First-principles data

cubic LaS (100) on cubic CaSe (100) was studied in r2SCAN+rVV10, where its minimum atom–atom distance between film and substrate equals 2.87 Å and its interfacial dipole energy equals -0.587 eV.
Within r2SCAN+rVV10, monoclinic MoTe₂ (001) on cubic CdSe (110), lattice match 2 (remark: this method failed a lab check: work of separation) is found to have an ideal work of separation of 0.279 J/m2.
Within r2SCAN+rVV10, face-centered cubic Pt (100) on B1 NdTe (100) is found to have an ideal work of separation of 3.10 J/m2, a minimum atom–atom distance between film and substrate of 2.60 Å and a V_CPD of 2.74 eV.
Within r2SCAN+rVV10, orthorhombic HfSi (210) on hexagonal AlN (11-20) (remark: this method failed a lab check: work of separation) is found to have an ideal work of separation of 2.10 J/m2.